Computed values

Within GGA-PBE, WTiO₄ (Cmmm) (+2.4% shear strain between [100] and [010]) is found to have an average nearest-neighbor distance of 1.991 Å, a minimum distance from O to its nearest neighbors of 1.969 Å and a maximum first-shell bond length around oxygen of 2.030 Å. 1T-titanium ditelluride (P3̄m1) (on the lattice of HfTe2) was studied in PBE+D3(BJ), where its average nearest-neighbor distance equals 2.798 Å and its average distance from the Ti site to its 6 nearest neighbors equals 2.798 Å. A two-dimensional structure of Bi₂InSbTe₆ (+2% biaxial strain in its plane) was studied in GGA-PBE, where its average nearest-neighbor distance equals 3.035 Å, its vertical distance between the top and bottom atoms equals 7.293 Å, its minimum distance from Bi to its nearest neighbors equals 3.049 Å and its maximum first-shell bond length around bismuth equals 3.312 Å. SnGeSe2 (Pm) (+1.2% shear strain between [001] and [010]) was studied in GGA-PBEsol, where its average nearest-neighbor distance equals 2.698 Å, its minimum distance from Se to its nearest neighbors equals 2.620 Å and its maximum first-shell bond length around selenium equals 3.245 Å. Within GGA-PBEsol, Ga₃PSb₂ (Imm2) (on the lattice of Ga3PAs2) is found to have an average nearest-neighbor distance of 2.335 Å and an average distance from the Sb site to its 4 nearest neighbors of 2.501 Å. SnSi7C8 (Cm) (+1% biaxial strain in the (001) plane, other dimensions held) was studied in GGA-PBEsol, where its average nearest-neighbor distance equals 1.903 Å, its minimum distance from Sn to its nearest neighbors equals 2.096 Å and its maximum first-shell bond length around tin equals 2.143 Å. Sn₂SSe (P4/nmm) (on the lattice of Pb2SSe) was studied in r²SCAN, where its average nearest-neighbor distance equals 2.655 Å and its average distance from the Sn site to its 6 nearest neighbors equals 3.041 Å. NbSTe (P6̄m2) (+1.2% shear strain between [1-100] and [0001]) was studied in r²SCAN+D3(BJ), where its average nearest-neighbor distance equals 2.638 Å, its minimum distance from Nb to its nearest neighbors equals 2.502 Å and its maximum first-shell bond length around niobium equals 2.777 Å.